Simulation summary

We ran DFT (r2SCAN) on ScNi4Au (F-43m) and found that its absorption cross section per particle volume (C_abs/V) for a small sphere immersed in water, 400 to 700 nm is 19 μm²/μm³ and its absorption cross section per particle volume (C_abs/V) for a small sphere immersed in water, 700 to 1350 nm is 3.4 μm²/μm³.
We ran DFT (r2SCAN) on Sc2ZnAl2 (P4/mbm, tetragonal) and found that its absorption cross section per particle volume (C_abs/V) for a small sphere immersed in water, 400 to 700 nm is 16 μm²/μm³ and its absorption cross section per particle volume (C_abs/V) for a small sphere immersed in water, 700 to 1350 nm is 5.2 μm²/μm³.
When CaPd4P2 (P42/mnm) is calculated with DFT (r2SCAN), the absorption cross section per particle volume (C_abs/V) for a small sphere immersed in water, 400 to 700 nm is 26 μm²/μm³ and the absorption cross section per particle volume (C_abs/V) for a small sphere immersed in water, 700 to 1350 nm is 5.8 μm²/μm³.
When PtZnAl2 (Cmcm, orthorhombic) is calculated with DFT (r2SCAN), the absorption cross section per particle volume (C_abs/V) for a small sphere immersed in water, 400 to 700 nm is 13 μm²/μm³ and the absorption cross section per particle volume (C_abs/V) for a small sphere immersed in water, 700 to 1350 nm is 4.7 μm²/μm³.